Relaxed structures from a DFT study of these cases:
- cleavage on the (311) plane of CeO2 (Fm-3m); fluorite-type structure
- the (311) surface of CeO2 (Fm-3m); fluorite-type structure, cut between atomic planes 0.82 Å apart, with O outermost on both sides

They can include metastable forms, forms that only their symmetry keeps from distorting, and reference structures, such as a clean host or a free molecule. Many lattices were held, and may come from another functional. Learned potentials proposed many of the starting structures, and made any amorphous part.

A slab (10 Ce and 20 O atoms), relaxed in r2SCAN with the first 8 atoms held:
30
Lattice="3.8466 0 0 1.9233 6.3788 0 0 0 28.1" pbc="T T F"
O 1.923 5.219 11.991
O 1.923 0.58 12.811
Ce 3.847 4.639 13.221
O 3.847 2.32 13.631
O 1.923 4.059 14.451
Ce 1.923 1.74 14.861
O 3.847 5.799 15.271
O 3.847 1.16 16.091
O 3.847 5.472 6.376
Ce 3.847 3.516 6.864
O 3.847 1.316 7.143
O 1.923 3.028 7.787
Ce 1.923 0.525 8.169
O 3.847 4.579 8.833
O 1.923 6.341 9.486
Ce 1.923 4.064 10.003
O 1.923 1.745 10.286
O 3.847 3.454 11.223
Ce 3.847 1.155 11.548
Ce 1.923 5.224 16.534
O 1.923 2.925 16.859
O 3.847 4.634 17.795
Ce 3.847 2.315 18.079
O 3.847 0.038 18.595
O 1.923 1.8 19.249
Ce 3.847 5.854 19.913
O 3.847 3.35 20.295
O 1.923 5.063 20.939
Ce 1.923 2.862 21.217
O 1.923 0.907 21.706

A slab (10 Ce and 20 O atoms), relaxed in r2SCAN with the first 8 atoms held:
30
Lattice="3.8466 0 0 1.9233 6.3788 0 0 0 28.1" pbc="T T F"
O 1.923 5.219 11.991
O 1.923 0.58 12.811
Ce 3.847 4.639 13.221
O 3.847 2.319 13.631
O 1.923 4.059 14.451
Ce 1.923 1.74 14.861
O 3.847 5.799 15.271
O 3.847 1.16 16.091
O 1.92 3.583 5.612
Ce 3.85 3.238 6.575
O 3.853 1.083 7.093
O 1.932 2.798 8.048
Ce 1.927 0.606 8.349
O 3.852 4.716 8.429
O 1.926 6.357 9.576
Ce 1.925 4.066 9.889
O 1.924 1.712 10.405
O 3.848 3.526 11.074
Ce 3.848 1.152 11.586
Ce 1.922 5.226 16.496
O 1.922 2.854 17.006
O 3.845 4.667 17.679
Ce 3.844 2.313 18.193
O 3.844 0.021 18.506
O 1.919 1.666 19.65
Ce 3.843 5.774 19.732
O 3.839 3.583 20.036
O 1.918 5.301 20.99
Ce 1.92 3.145 21.508
O 3.873 2.8 22.471
